| Crystal | Space group | System | Method | Remark | Effective mass of electrons [mₑ] | measured |
|---|---|---|---|---|---|---|
| rhombohedral HfSnO3 | R-3 | +1.5% (0001) biaxial strain | rev-vdW-DF2 | - | 0.99 | - |
| trigonal ordered AlAs0.5Sb0.5 | P3m1 | +2% [1-100] uniaxial strain | LDA | doubtful: the gap is so narrow that the bands may be inverted | 0.19 | - |
| Ru4GeSi3 | R3 | - | r2SCAN | doubtful: the gap is so narrow that the bands may be inverted | 1.16 | - |
| trigonal ordered AlP0.5As0.5 | P3m1 | -4.5% (11-20) biaxial strain | PBEsol | - | 0.34 | - |
| SiO2 | P6222 | +3% uniaxial strain along [0001] | PBEsol | - | 0.51 | SiO2 (amorphous): electron mass = 0.5 m_e (film, tunnelling effective mass, thermally grown thin oxide, Fowler-Nordheim tunnelling) |
| InGaSe2 | R3m | - | PBE+D3 | doubtful: the gap is so narrow that the bands may be inverted | 0.07 | - |
| rhombohedral InB5N6 | R32 | - | PBE+D3(BJ) | - | 1.00 | - |
| monoclinic ordered Rb0.4K0.6Cl | C2/m | (010)-plane biaxial strain: +2.4%, cell clamped out of plane | WC | - | 0.39 | - |
| rhombohedral ordered Al0.2Sc0.8N | R-3m | -1% (0001) biaxial strain | PBE | doubtful: the gap is so narrow that the bands may be inverted | 0.26 | - |
| monoclinic ScGa3O6 | Cm | -1.2% (001) biaxial strain | PBEsol | - | 0.31 | - |
| tetragonal Hf2CaSr2O7 | I4mm | P = 3 GPa | r2SCAN | - | 0.52 | - |
| Li2TaNbO6 | C2/c | - | PBE | doubtful | 3.07 | - |
| tetragonal ordered Ba0.5Sr0.5TiO3 | I4mm | +4.5% [100] uniaxial strain | GLLB-SC | - | 0.78 | - |
| orthorhombic chlorine trifluoride | Cmc21 | - | rev-vdW-DF2 | doubtful | 4.24 | - |
| trigonal ordered Hf0.5Zr0.5S1.5Se0.5 | P3m1 | - | LDA | doubtful: the gap is so narrow that the bands may be inverted | 0.48 | - |
| KRbCd2F6 | Fm-3m | - | PBE | - | 0.44 | - |